Calculated properties

| crystal | system | theory | mean in-plane Born effective charge of Al (plane normal to c) [e] | average Born effective charge of Al along the c axis [e] | mean in-plane Born effective charge of Fe (plane normal to c) [e] | average Born effective charge of Fe along the c axis [e] | mean in-plane Born effective charge of N (plane normal to c) [e] | average Born effective charge of N along the c axis [e] |
|---|---|---|---|---|---|---|---|---|
| wurtzite AlN containing 8.33 at.% iron relative to total cations | stress-free, one quasi-random Al44Fe4N48 cell | r2SCAN+rVV10 | 2.58 | 2.72 | 2.13 | 2.42 | -2.54 | -2.70 |